Computed values

(0001) surface of α-quartz (SiO<sub>2</sub>) with 9.7 geminal silanol groups per nm², C atom (in a molecule with no bond to the surface; bonded to 3 H and N; one of 2 alike) of intact adsorbed HNMe2, coverage 0.70 per nm² by PBEsol ΔSCF on r2SCAN+rVV10 geometries (remark: not checked against measurements) -> core-level C 1s binding-energy shift (relative to C bonded to 3 H and N in gaseous HNMe2) 0.87 eV
amorphous gallium zinc oxide with an atomic Ga:Zn ratio of 1:2, Zn atom (bonded to 5 O; to 4 O without the defect; 3.47 Å from the defect) at interstitial H (charge -1; as a hydroxyl; nearest metals Ga at 2.3 Å, Zn at 2.4 Å, Ga at 2.7 Å, Ga at 2.8 Å and Zn at 2.9 Å) by LAK on r2SCAN geometries (remark: such values missed their lab check; a learned potential made the glass; metals trap two of the electrons, and in HSE06 such forms are almost never as stable as charge +1) -> nuclear quadrupole coupling constant C_Q of ⁶⁷Zn -17.5 MHz